Formula  Space group  Functional  Result
MgPd3In4  Im-3m  r2SCAN+rVV10  density 9.24 g/cm³; energy above competing phases 165 meV/atom; cohesive energy 3.62 eV/atom; states at Fermi level 0.22 per eV per atom
TiGe7O16  P2  r2SCAN  density 6.06 g/cm³; energy above competing phases 40 meV/atom; cohesive energy 5.19 eV/atom
ZnGa2  P-3m1  r2SCAN+rVV10  density 6.82 g/cm³; cohesive energy 2.49 eV/atom; states at Fermi level 0.297 per eV per atom
Au4Be3  I-43d  r2SCAN  density 13.75 g/cm³; energy above competing phases 163 meV/atom; cohesive energy 3.55 eV/atom; states at Fermi level 0.30 per eV per atom